Computed values

TaV (space group P4/nmm, No. 129), lattice parameters set to VW values by optPBE-vdW => density of states within about 0.2 eV of the Fermi level 1.462 states/eV per atom, mean Fermi velocity 4.103 10⁵ m/s
AgAuS2 (space group C2/m, No. 12), +1% [100] uniaxial strain by LDA (VWN) => density of states within about 0.2 eV of the Fermi level 0.125 states/eV per atom
As2BaRh (space group R-3m, No. 166) by HSE06 hybrid DFT => density of states within about 0.2 eV of the Fermi level 0.315 states/eV per atom, mean Fermi velocity 5.974 10⁵ m/s
C3NV6 (space group R3, No. 146) by DFT (PBEsol) => density of states within about 0.2 eV of the Fermi level 0.663 states/eV per atom, shear modulus (Hill average) 134.7 GPa, Young's modulus (Hill average) 349.0 GPa, elastic constant C11 457.1 GPa, elastic constant C12 196.5 GPa, elastic constant C13 200.5 GPa
MnGaGe (space group P4/nmm), -1.2% biaxial strain in the (100) plane by r2SCAN+rVV10 => density of states within about 0.2 eV of the Fermi level 0.498 states/eV per atom, spin polarisation near the Fermi level -8.35 %, largest spin moment on one atom 3.075 μB, energy relative to the unstrained cell 2.193 meV/atom, mean in-plane stress, positive in tension -2.062 GPa; vs measured: unstrained MnGaGe (Cu2Sb type, P4/nmm): ordered moment = 1.66 μB (for Mn, M(I) site)
C4HfSi2Ta (space group P3m1, No. 156) by HSE06 hybrid DFT => density of states within about 0.2 eV of the Fermi level 0.201 states/eV per atom
AuPd4Sn (space group C2/m, No. 12) by HSE06 hybrid DFT => density of states within about 0.2 eV of the Fermi level 0.296 states/eV per atom
BaIn2La (space group P4/mmm, No. 123) by vdW-DF-cx => density of states within about 0.2 eV of the Fermi level 0.709 states/eV per atom, mean Fermi velocity 4.088 10⁵ m/s
HfPt2Si2 (space group I4/mmm, No. 139) by PBEsol+SOC => density of states within about 0.2 eV of the Fermi level 0.588 states/eV per atom
rocksalt InN, +3% [110] uniaxial strain, lateral dimensions fixed by optB88-vdW => density of states within about 0.2 eV of the Fermi level 0.206 states/eV per atom, mean Fermi velocity 2.796 10⁵ m/s, energy relative to the unstrained cell 10.23 meV/atom, uniaxial stress, positive in tension 7.902 GPa
PPd2 (space group Fm-3m, No. 225), lattice parameters set to Cu2P values by HSE06 hybrid DFT => density of states within about 0.2 eV of the Fermi level 0.474 states/eV per atom, mean Fermi velocity 8.068 10⁵ m/s
C2InPdTi4 (space group P-6m2, No. 187) by DFT-LDA => density of states within about 0.2 eV of the Fermi level 0.675 states/eV per atom
Ti4GaSn (space group P-6m2) by r2SCAN meta-GGA => density of states within about 0.2 eV of the Fermi level 0.908 states/eV per atom
TlMnF6 (space group R-3) by r2SCAN meta-GGA => density of states within about 0.2 eV of the Fermi level 0.297 states/eV per atom, spin polarisation near the Fermi level 100 %
AgGaPt2 (space group P4/mmm, No. 123) by DFT-LDA => density of states within about 0.2 eV of the Fermi level 0.225 states/eV per atom, mean Fermi velocity 10.72 10⁵ m/s
HRhTe2 (space group Pmn21) by r2SCAN+D3(BJ) => density of states within about 0.2 eV of the Fermi level 0.245 states/eV per atom
AlLaLiZn2 (space group Imm2, No. 44), lattice parameters set to LaPdZn2Al values by OFR2 => density of states within about 0.2 eV of the Fermi level 0.844 states/eV per atom
HgI4Nb (space group C2/m, No. 12) by r2SCAN+rVV10 => density of states within about 0.2 eV of the Fermi level 0.442 states/eV per atom
ordered Sn0.25Si0.25Ge0.5 (space group Pm, No. 6) by DFT (PBEsol) => density of states within about 0.2 eV of the Fermi level 0.045 states/eV per atom
MoPtZr2 (space group Fm-3m, No. 225) by DFT (PBEsol) => density of states within about 0.2 eV of the Fermi level 0.435 states/eV per atom, mean Fermi velocity 4.403 10⁵ m/s, shear modulus (Hill average) 75.78 GPa, Young's modulus (Hill average) 199.7 GPa, elastic constant C11 290.9 GPa, elastic constant C12 128.0 GPa
NRu2 (space group P63/mmc, No. 194) by r2SCAN+rVV10 => density of states within about 0.2 eV of the Fermi level 0.899 states/eV per atom
BaGa4La (space group P6/mmm, No. 191) by DFT (PBEsol) => density of states within about 0.2 eV of the Fermi level 0.620 states/eV per atom, shear modulus (Hill average) 40.03 GPa, Young's modulus (Hill average) 96.54 GPa, elastic constant C11 126.1 GPa, elastic constant C12 29.39 GPa, elastic constant C13 26.32 GPa
LaNiCuGa (space group R3m), +1.5% uniaxial strain along [1-100] by HSE03 => density of states within about 0.2 eV of the Fermi level 0.633 states/eV per atom, mean Fermi velocity 4.312 10⁵ m/s, energy relative to the unstrained cell 1.091 meV/atom, uniaxial stress, positive in tension 1.280 GPa
Al2AuPt3Y2 (space group P3m1, No. 156), lattice parameters set to Y2Pt3NiAl2 values by HSE06 hybrid DFT => density of states within about 0.2 eV of the Fermi level 0.457 states/eV per atom
SrPt5 (space group P6/mmm), -2.4% biaxial strain in the (10-10) plane by DFT (PBEsol) => density of states within about 0.2 eV of the Fermi level 0.564 states/eV per atom, energy relative to the unstrained cell 22.39 meV/atom, mean in-plane stress, positive in tension -8.519 GPa
AgAu (space group Fd-3m, No. 227) by DFT-LDA (remark: doubtful) => density of states within about 0.2 eV of the Fermi level 0.291 states/eV per atom
Ge2LaPt2Sc (space group P-3m1, No. 164) by MS-B86bl => density of states within about 0.2 eV of the Fermi level 0.346 states/eV per atom
CaLiScIn (space group F-43m) by MS2 => density of states within about 0.2 eV of the Fermi level 0.673 states/eV per atom, mean Fermi velocity 3.347 10⁵ m/s
AlCaPdSi2 (space group I-4m2, No. 119), +3.6% (100) biaxial strain by optB88-vdW => density of states within about 0.2 eV of the Fermi level 0.225 states/eV per atom, energy relative to the unstrained cell 24.88 meV/atom, mean in-plane stress, positive in tension 6.013 GPa
3R-S2Ta (space group R3m, No. 160), +2% (0001) biaxial strain by MS-PBEl => density of states within about 0.2 eV of the Fermi level 0.804 states/eV per atom, mean Fermi velocity 2.505 10⁵ m/s
MnAlSi (space group I4/mmm) by optB86b-vdW => density of states within about 0.2 eV of the Fermi level 0.745 states/eV per atom
Hf2MnRh (space group P4/mmm, No. 123), +0.8% [110] uniaxial strain by HSE06 hybrid DFT => density of states within about 0.2 eV of the Fermi level 0.221 states/eV per atom, mean Fermi velocity 4.703 10⁵ m/s, energy relative to the unstrained cell 0.791 meV/atom, uniaxial stress, positive in tension 1.950 GPa